Simulation summary

| crystal | symmetry | functional | result |
|---|---|---|---|
| monoclinic CO6SnZn2 | P2/m | PET-MAD, harmonic, on a structure that the potential relaxed and DFT didn't | minimum optical mode frequency at Γ from a machine-learning force field (MLFF, imaginary modes negative) -23 cm^-1; MLIP highest zone-center phonon frequency without the non-analytical correction 1664 cm^-1; MLIP-predicted frequency of the softest cell-doubling mode (negative for an unstable mode) -23 cm^-1; most negative phonon frequency (MLIP, 0 if no imaginary modes) -23 cm^-1; highest phonon frequency from a machine-learned interatomic potential 1664 cm^-1 |
| orthorhombic CaO5Sc2Sr | Cmcm | PET-MAD, harmonic, on a structure that the potential relaxed and DFT didn't | minimum optical mode frequency at Γ from a machine-learning force field (MLFF, imaginary modes negative) 77 cm^-1; MLIP highest zone-center phonon frequency without the non-analytical correction 681 cm^-1; MLIP-predicted frequency of the softest cell-doubling mode (negative for an unstable mode) 48 cm^-1; most negative phonon frequency (MLIP, 0 if no imaginary modes) 0 cm^-1; highest phonon frequency from a machine-learned interatomic potential 681 cm^-1; ⟨ω_ph⟩ (ML potential) 321 cm^-1 |
| monoclinic AgBaMoP3 | Pm | PET-MAD, harmonic, on a structure that the potential relaxed and DFT didn't | minimum optical mode frequency at Γ from a machine-learning force field (MLFF, imaginary modes negative) 10 cm^-1; MLIP highest zone-center phonon frequency without the non-analytical correction 463 cm^-1; MLIP-predicted frequency of the softest cell-doubling mode (negative for an unstable mode) 6 cm^-1; most negative phonon frequency (MLIP, 0 if no imaginary modes) 0 cm^-1; highest phonon frequency from a machine-learned interatomic potential 464 cm^-1; ⟨ω_ph⟩ (ML potential) 202 cm^-1 |
| orthorhombic AgBiO4Ru | Pnma | PET-OMat, harmonic, on a structure that the potential relaxed and DFT didn't | minimum optical mode frequency at Γ from a machine-learning force field (MLFF, imaginary modes negative) 30 cm^-1; MLIP highest zone-center phonon frequency without the non-analytical correction 558 cm^-1; MLIP-predicted frequency of the softest cell-doubling mode (negative for an unstable mode) 25 cm^-1; most negative phonon frequency (MLIP, 0 if no imaginary modes) 0 cm^-1; highest phonon frequency from a machine-learned interatomic potential 558 cm^-1; ⟨ω_ph⟩ (ML potential) 260 cm^-1 |
| Sr4ON2 | Fd-3m | PET-MAD, harmonic, on a structure that the potential relaxed and DFT didn't | minimum optical mode frequency at Γ from a machine-learning force field (MLFF, imaginary modes negative) 80 cm^-1; MLIP highest zone-center phonon frequency without the non-analytical correction 443 cm^-1; MLIP-predicted frequency of the softest cell-doubling mode (negative for an unstable mode) 45 cm^-1; most negative phonon frequency (MLIP, 0 if no imaginary modes) 0 cm^-1; highest phonon frequency from a machine-learned interatomic potential 450 cm^-1; ⟨ω_ph⟩ (ML potential) 209 cm^-1 |
| tetragonal CN2OZn2 | P-4m2 | PET-MAD, harmonic, on a structure that the potential relaxed and DFT didn't | minimum optical mode frequency at Γ from a machine-learning force field (MLFF, imaginary modes negative) 113 cm^-1; MLIP highest zone-center phonon frequency without the non-analytical correction 2140 cm^-1; MLIP-predicted frequency of the softest cell-doubling mode (negative for an unstable mode) 27 cm^-1; most negative phonon frequency (MLIP, 0 if no imaginary modes) 0 cm^-1; highest phonon frequency from a machine-learned interatomic potential 2229 cm^-1; ⟨ω_ph⟩ (ML potential) 477 cm^-1 |
| triclinic Cr2Mo2Te5 | P-1 | PET-OMat, harmonic, on a structure that the potential relaxed and DFT didn't | minimum optical mode frequency at Γ from a machine-learning force field (MLFF, imaginary modes negative) 18 cm^-1; MLIP highest zone-center phonon frequency without the non-analytical correction 252 cm^-1; MLIP-predicted frequency of the softest cell-doubling mode (negative for an unstable mode) 9 cm^-1; most negative phonon frequency (MLIP, 0 if no imaginary modes) 0 cm^-1; highest phonon frequency from a machine-learned interatomic potential 252 cm^-1; ⟨ω_ph⟩ (ML potential) 135 cm^-1 |
| LaY2GaO6 | Cmc21 | PET-MAD, harmonic, on a structure that the potential relaxed and DFT didn't | minimum optical mode frequency at Γ from a machine-learning force field (MLFF, imaginary modes negative) 70 cm^-1; MLIP highest zone-center phonon frequency without the non-analytical correction 654 cm^-1; MLIP-predicted frequency of the softest cell-doubling mode (negative for an unstable mode) 45 cm^-1; most negative phonon frequency (MLIP, 0 if no imaginary modes) 0 cm^-1; highest phonon frequency from a machine-learned interatomic potential 662 cm^-1; ⟨ω_ph⟩ (ML potential) 313 cm^-1 |
| tetragonal B4Ru | P42/nmc | a learned potential, harmonic, on a structure that the potential relaxed and DFT didn't | minimum optical mode frequency at Γ from a machine-learning force field (MLFF, imaginary modes negative) 231 cm^-1; MLIP highest zone-center phonon frequency without the non-analytical correction 834 cm^-1; MLIP-predicted frequency of the softest cell-doubling mode (negative for an unstable mode) 107 cm^-1; most negative phonon frequency (MLIP, 0 if no imaginary modes) 0 cm^-1; highest phonon frequency from a machine-learned interatomic potential 834 cm^-1; ⟨ω_ph⟩ (ML potential) 521 cm^-1 |
| Zn2AuSbO6 | P2/m | PET-MAD, harmonic, on a structure that the potential relaxed and DFT didn't | minimum optical mode frequency at Γ from a machine-learning force field (MLFF, imaginary modes negative) 65 cm^-1; MLIP highest zone-center phonon frequency without the non-analytical correction 694 cm^-1; MLIP-predicted frequency of the softest cell-doubling mode (negative for an unstable mode) 17 cm^-1; most negative phonon frequency (MLIP, 0 if no imaginary modes) 0 cm^-1; highest phonon frequency from a machine-learned interatomic potential 707 cm^-1; ⟨ω_ph⟩ (ML potential) 351 cm^-1 |
| monoclinic GeTi5 | P21/m | PET-OMat, harmonic, on a structure that the potential relaxed and DFT didn't | minimum optical mode frequency at Γ from a machine-learning force field (MLFF, imaginary modes negative) 40 cm^-1; MLIP highest zone-center phonon frequency without the non-analytical correction 276 cm^-1; MLIP-predicted frequency of the softest cell-doubling mode (negative for an unstable mode) 14 cm^-1; most negative phonon frequency (MLIP, 0 if no imaginary modes) 0 cm^-1; highest phonon frequency from a machine-learned interatomic potential 276 cm^-1; ⟨ω_ph⟩ (ML potential) 177 cm^-1 |
| monoclinic In2SnTi | P2/m | PET-OMat, harmonic, on a structure that the potential relaxed and DFT didn't | minimum optical mode frequency at Γ from a machine-learning force field (MLFF, imaginary modes negative) 25 cm^-1; MLIP highest zone-center phonon frequency without the non-analytical correction 231 cm^-1; MLIP-predicted frequency of the softest cell-doubling mode (negative for an unstable mode) 13 cm^-1; most negative phonon frequency (MLIP, 0 if no imaginary modes) 0 cm^-1; highest phonon frequency from a machine-learned interatomic potential 256 cm^-1; ⟨ω_ph⟩ (ML potential) 118 cm^-1 |
| orthorhombic Co2CuGe3 | Pnma | PET-MAD, harmonic, on a structure that the potential relaxed and DFT didn't | minimum optical mode frequency at Γ from a machine-learning force field (MLFF, imaginary modes negative) 77 cm^-1; MLIP highest zone-center phonon frequency without the non-analytical correction 318 cm^-1; MLIP-predicted frequency of the softest cell-doubling mode (negative for an unstable mode) 46 cm^-1; most negative phonon frequency (MLIP, 0 if no imaginary modes) 0 cm^-1; highest phonon frequency from a machine-learned interatomic potential 318 cm^-1; ⟨ω_ph⟩ (ML potential) 187 cm^-1 |
| FeNi2Bi | Pmna | PET-OMat, harmonic, on a structure that the potential relaxed and DFT didn't | minimum optical mode frequency at Γ from a machine-learning force field (MLFF, imaginary modes negative) -2 cm^-1; MLIP highest zone-center phonon frequency without the non-analytical correction 307 cm^-1; MLIP-predicted frequency of the softest cell-doubling mode (negative for an unstable mode) -2 cm^-1; highest phonon frequency from a machine-learned interatomic potential 307 cm^-1 |
| orthorhombic MoN5Y3 | Pnma | PET-MAD, harmonic, on a structure that the potential relaxed and DFT didn't | minimum optical mode frequency at Γ from a machine-learning force field (MLFF, imaginary modes negative) 30 cm^-1; MLIP highest zone-center phonon frequency without the non-analytical correction 907 cm^-1; MLIP-predicted frequency of the softest cell-doubling mode (negative for an unstable mode) 28 cm^-1; most negative phonon frequency (MLIP, 0 if no imaginary modes) 0 cm^-1; highest phonon frequency from a machine-learned interatomic potential 908 cm^-1; ⟨ω_ph⟩ (ML potential) 343 cm^-1 |
| monoclinic Ba2Ge2Sr | P21/c | PET-OMat, harmonic, on a structure that the potential relaxed and DFT didn't | minimum optical mode frequency at Γ from a machine-learning force field (MLFF, imaginary modes negative) -12 cm^-1; MLIP highest zone-center phonon frequency without the non-analytical correction 198 cm^-1; MLIP-predicted frequency of the softest cell-doubling mode (negative for an unstable mode) -12 cm^-1; most negative phonon frequency (MLIP, 0 if no imaginary modes) -12 cm^-1; highest phonon frequency from a machine-learned interatomic potential 198 cm^-1 |
| monoclinic KSbSeTe | P21/m | a learned potential, harmonic, on a structure that the potential relaxed and DFT didn't | minimum optical mode frequency at Γ from a machine-learning force field (MLFF, imaginary modes negative) 16 cm^-1; MLIP highest zone-center phonon frequency without the non-analytical correction 250 cm^-1; MLIP-predicted frequency of the softest cell-doubling mode (negative for an unstable mode) 9 cm^-1; most negative phonon frequency (MLIP, 0 if no imaginary modes) 0 cm^-1; highest phonon frequency from a machine-learned interatomic potential 251 cm^-1; ⟨ω_ph⟩ (ML potential) 110 cm^-1 |
| trigonal Ge2O5Sn | P-3 | PET-MAD, harmonic, on a structure that the potential relaxed and DFT didn't | minimum optical mode frequency at Γ from a machine-learning force field (MLFF, imaginary modes negative) 8 cm^-1; MLIP highest zone-center phonon frequency without the non-analytical correction 752 cm^-1; MLIP-predicted frequency of the softest cell-doubling mode (negative for an unstable mode) -4 cm^-1; highest phonon frequency from a machine-learned interatomic potential 774 cm^-1 |
| monoclinic Cu3O3Y | P2/c | PET-MAD, harmonic, on a structure that the potential relaxed and DFT didn't | minimum optical mode frequency at Γ from a machine-learning force field (MLFF, imaginary modes negative) 11 cm^-1; MLIP highest zone-center phonon frequency without the non-analytical correction 728 cm^-1; MLIP-predicted frequency of the softest cell-doubling mode (negative for an unstable mode) 5 cm^-1; most negative phonon frequency (MLIP, 0 if no imaginary modes) 0 cm^-1; highest phonon frequency from a machine-learned interatomic potential 728 cm^-1; ⟨ω_ph⟩ (ML potential) 288 cm^-1 |
| monoclinic Al2O5W | P21/c | PET-MAD, harmonic, on a structure that the potential relaxed and DFT didn't | minimum optical mode frequency at Γ from a machine-learning force field (MLFF, imaginary modes negative) 61 cm^-1; MLIP highest zone-center phonon frequency without the non-analytical correction 875 cm^-1; MLIP-predicted frequency of the softest cell-doubling mode (negative for an unstable mode) 29 cm^-1; most negative phonon frequency (MLIP, 0 if no imaginary modes) 0 cm^-1; highest phonon frequency from a machine-learned interatomic potential 875 cm^-1; ⟨ω_ph⟩ (ML potential) 441 cm^-1 |
| tetragonal InO3Sb | P41 | PET-OMat, harmonic, on a structure that the potential relaxed and DFT didn't | minimum optical mode frequency at Γ from a machine-learning force field (MLFF, imaginary modes negative) 54 cm^-1; MLIP highest zone-center phonon frequency without the non-analytical correction 666 cm^-1; MLIP-predicted frequency of the softest cell-doubling mode (negative for an unstable mode) 35 cm^-1; most negative phonon frequency (MLIP, 0 if no imaginary modes) 0 cm^-1; highest phonon frequency from a machine-learned interatomic potential 691 cm^-1; ⟨ω_ph⟩ (ML potential) 287 cm^-1 |
| Sr2ZnSeO6 | Fm-3m | PET-MAD, harmonic, on a structure that the potential relaxed and DFT didn't | minimum optical mode frequency at Γ from a machine-learning force field (MLFF, imaginary modes negative) -66 cm^-1; MLIP highest zone-center phonon frequency without the non-analytical correction 726 cm^-1; MLIP-predicted frequency of the softest cell-doubling mode (negative for an unstable mode) 27 cm^-1; most negative phonon frequency (MLIP, 0 if no imaginary modes) -66 cm^-1; highest phonon frequency from a machine-learned interatomic potential 742 cm^-1; octahedral tilt frequency ω_tilt (MLIP, negative if imaginary) -66 cm^-1 |
| monoclinic C3SbY2 | C2/m | PET-MAD, harmonic, on a structure that the potential relaxed and DFT didn't | minimum optical mode frequency at Γ from a machine-learning force field (MLFF, imaginary modes negative) 27 cm^-1; MLIP highest zone-center phonon frequency without the non-analytical correction 1635 cm^-1; MLIP-predicted frequency of the softest cell-doubling mode (negative for an unstable mode) -27 cm^-1; most negative phonon frequency (MLIP, 0 if no imaginary modes) -27 cm^-1; highest phonon frequency from a machine-learned interatomic potential 1635 cm^-1 |
| monoclinic Ca3HfO5 | P21/c | PET-MAD, harmonic, on a structure that the potential relaxed and DFT didn't | minimum optical mode frequency at Γ from a machine-learning force field (MLFF, imaginary modes negative) 40 cm^-1; MLIP highest zone-center phonon frequency without the non-analytical correction 669 cm^-1; MLIP-predicted frequency of the softest cell-doubling mode (negative for an unstable mode) 26 cm^-1; most negative phonon frequency (MLIP, 0 if no imaginary modes) 0 cm^-1; highest phonon frequency from a machine-learned interatomic potential 670 cm^-1; ⟨ω_ph⟩ (ML potential) 315 cm^-1 |
| monoclinic N4NiWZr | P2/c | PET-MAD, harmonic, on a structure that the potential relaxed and DFT didn't | minimum optical mode frequency at Γ from a machine-learning force field (MLFF, imaginary modes negative) 49 cm^-1; MLIP highest zone-center phonon frequency without the non-analytical correction 870 cm^-1; MLIP-predicted frequency of the softest cell-doubling mode (negative for an unstable mode) -30 cm^-1; most negative phonon frequency (MLIP, 0 if no imaginary modes) -30 cm^-1; highest phonon frequency from a machine-learned interatomic potential 871 cm^-1 |
| SnTaO4 | C2/c | PET-MAD, harmonic, on a structure that the potential relaxed and DFT didn't | minimum optical mode frequency at Γ from a machine-learning force field (MLFF, imaginary modes negative) 64 cm^-1; MLIP highest zone-center phonon frequency without the non-analytical correction 790 cm^-1; MLIP-predicted frequency of the softest cell-doubling mode (negative for an unstable mode) 35 cm^-1; most negative phonon frequency (MLIP, 0 if no imaginary modes) 0 cm^-1; highest phonon frequency from a machine-learned interatomic potential 805 cm^-1; ⟨ω_ph⟩ (ML potential) 342 cm^-1 |
| LaYNiS5 | C2/m | PET-OMat, harmonic, on a structure that the potential relaxed and DFT didn't | minimum optical mode frequency at Γ from a machine-learning force field (MLFF, imaginary modes negative) -29 cm^-1; MLIP highest zone-center phonon frequency without the non-analytical correction 468 cm^-1; MLIP-predicted frequency of the softest cell-doubling mode (negative for an unstable mode) -62 cm^-1; most negative phonon frequency (MLIP, 0 if no imaginary modes) -62 cm^-1; highest phonon frequency from a machine-learned interatomic potential 470 cm^-1 |
| rhombohedral AlIn2O4 | R-3m | PET-MAD, harmonic, on a structure that the potential relaxed and DFT didn't | minimum optical mode frequency at Γ from a machine-learning force field (MLFF, imaginary modes negative) 40 cm^-1; MLIP highest zone-center phonon frequency without the non-analytical correction 752 cm^-1; MLIP-predicted frequency of the softest cell-doubling mode (negative for an unstable mode) 27 cm^-1; most negative phonon frequency (MLIP, 0 if no imaginary modes) 0 cm^-1; highest phonon frequency from a machine-learned interatomic potential 752 cm^-1; ⟨ω_ph⟩ (ML potential) 370 cm^-1 |
| orthorhombic Ge3Nb4 | Pbam | PET-MAD, harmonic, on a structure that the potential relaxed and DFT didn't | minimum optical mode frequency at Γ from a machine-learning force field (MLFF, imaginary modes negative) 61 cm^-1; MLIP highest zone-center phonon frequency without the non-analytical correction 329 cm^-1; MLIP-predicted frequency of the softest cell-doubling mode (negative for an unstable mode) 33 cm^-1; most negative phonon frequency (MLIP, 0 if no imaginary modes) 0 cm^-1; highest phonon frequency from a machine-learned interatomic potential 329 cm^-1; ⟨ω_ph⟩ (ML potential) 182 cm^-1 |
| monoclinic Co4Sn5 | C2/m | PET-OMat, harmonic, on a structure that the potential relaxed and DFT didn't | minimum optical mode frequency at Γ from a machine-learning force field (MLFF, imaginary modes negative) 5 cm^-1; MLIP highest zone-center phonon frequency without the non-analytical correction 296 cm^-1; MLIP-predicted frequency of the softest cell-doubling mode (negative for an unstable mode) -15 cm^-1; most negative phonon frequency (MLIP, 0 if no imaginary modes) -15 cm^-1; highest phonon frequency from a machine-learned interatomic potential 296 cm^-1 |
| monoclinic Ga8Si | P2/c | PET-MAD, harmonic, on a structure that the potential relaxed and DFT didn't | minimum optical mode frequency at Γ from a machine-learning force field (MLFF, imaginary modes negative) 24 cm^-1; MLIP highest zone-center phonon frequency without the non-analytical correction 516 cm^-1; MLIP-predicted frequency of the softest cell-doubling mode (negative for an unstable mode) 12 cm^-1; most negative phonon frequency (MLIP, 0 if no imaginary modes) 0 cm^-1; highest phonon frequency from a machine-learned interatomic potential 516 cm^-1; ⟨ω_ph⟩ (ML potential) 154 cm^-1 |
| monoclinic Hf2O6Te | P21/c | PET-MAD, harmonic, on a structure that the potential relaxed and DFT didn't | minimum optical mode frequency at Γ from a machine-learning force field (MLFF, imaginary modes negative) -54 cm^-1; MLIP highest zone-center phonon frequency without the non-analytical correction 781 cm^-1; MLIP-predicted frequency of the softest cell-doubling mode (negative for an unstable mode) -54 cm^-1; most negative phonon frequency (MLIP, 0 if no imaginary modes) -54 cm^-1; highest phonon frequency from a machine-learned interatomic potential 783 cm^-1 |